{"compound": "Ir4SrGe6", "space_group": "#121", "method": "r²SCAN", "unscreened Drude plasma energy [eV]": 2.98, "lowest principal unscreened plasma frequency [eV]": 1.15, "energy of the lowest plasmon mode [eV]": 18.44, "percentage of solar radiation absorbed by an opaque slab [%]": 56, "T_vis of a 10 nm film [%]": 24, "hyperbolic window width [eV]": 0.10}
{"compound": "Be13U", "space_group": "#226", "method": "r²SCAN", "stiffness coefficient c11 [GPa]": 305, "stiffness coefficient c12 [GPa]": 19.7, "stiffness coefficient c44 [GPa]": 131, "experiment": "C11 265 GPa (298 K, inelastic neutron scattering), C44 134 GPa (298 K, inelastic neutron scattering)"}